Task: estimate the rSCAN result for ordered ZrW0.5Mo0.5Cr (C2/m) (remark: doubtful: it includes the strain energy of another functional's geometry).
Answer: excess enthalpy over a mechanical mixture of R-3m Zr2WMo3 and R-3m Zr2WCr3 9.805 meV atom⁻¹